DFT results

* amorphous InGaZnO4 (a-InGaZnO4), Ga atom (bonded to 4 O; 2.78 Å from the defect) at interstitial H (charge -1; as a hydroxyl; nearest metals Ga at 2.5 Å, Ga at 2.5 Å, Ga at 2.8 Å, Ga at 2.9 Å and In at 3.0 Å): r2SCAN (remark: not checked against measurements; a learned potential made the glass; metals trap two of the electrons, and in HSE06 such forms are almost never as stable as charge +1; includes a lasting rearrangement of the glass; without the cell's charged background, about 0.2 eV higher per unit of positive charge; with the core hole its sign may differ) initial-state contribution to the Ga 1s binding energy shift from the average over Ga atoms in the defect-free film -0.44 eV, change in the atom's initial-state Ga 1s binding energy on introducing the defect -0.26 eV